1. Pd4Se(100) on top of CdTe(110): r2SCAN+rVV10 with HSE06 band edges (remark: this method failed a lab check: a barrier's change between two metals on one substrate) Φ_Bn 0.27 eV, Φ_Bp 1.02 eV
2. Mo3Si(111)/Ge4As2Te7(0001) interface: r2SCAN+rVV10 closest atomic contact across the interface 2.58 Å, interfacial dipole -0.49 eV
3. P4/mmm SrNb4O6(001) on Pm-3m VIr3(100): r2SCAN+rVV10 interfacial work of separation 2.18 J/m², closest atomic contact across the interface 2.12 Å, work function of SrNb4O6 minus that of VIr3 -2.06 eV
4. Au(111) on RuO2(100) (rutile structure): r2SCAN+rVV10 interfacial work of separation 0.95 J/m², work of adhesion W_ad (at most 2γ_metal) 0.95 J/m², equilibrium wetting angle θ_eq 103 degrees, interlayer distance at the interface 2.00 Å
5. Fm-3m Rh(100) on Fm-3m CaO(100): r2SCAN+rVV10 closest atomic contact across the interface 2.34 Å, interfacial dipole 2.77 eV
6. GaSb(110)/CsICl2(10-11) stack: r2SCAN+rVV10 with HSE06 band edges valence-band edge of GaSb above that of CsICl2 2.61 eV, conduction-band edge of GaSb above that of CsICl2 0.02 eV
7. TiGe2(111)/TiAl3(101) interface: r2SCAN+rVV10 interfacial work of separation 3.11 J/m², closest atomic contact across the interface 2.45 Å, work function of TiGe2 minus that of TiAl3 -0.03 eV
8. RhSi/H-terminated diamond(110) interface: r2SCAN interfacial energy 0.41 J/m²
9. Mo(110) on SrO(110) (rock salt structure): r2SCAN+rVV10 with HSE06 band edges Φ_Bn 0.87 eV
10. AgAlTe2(110)/CuInTe2(110) interface, coincidence cell 3: r2SCAN+rVV10 interfacial work of separation 0.31 J/m², minimum atom–atom separation across the interface 2.34 Å, interfacial dipole 0.07 eV
11. Rh(001) on TiSi(210) (FeB structure): r2SCAN+rVV10 interlayer distance at the interface 1.40 Å
12. AgMg(110) on MoB2(01−12) (rhombohedral MoB2 structure): r2SCAN+rVV10 interfacial work of separation 2.58 J/m², work of adhesion W_ad (at most 2γ_metal) 2.18 J/m², equilibrium wetting angle θ_eq 0 degrees, interlayer distance at the interface 1.75 Å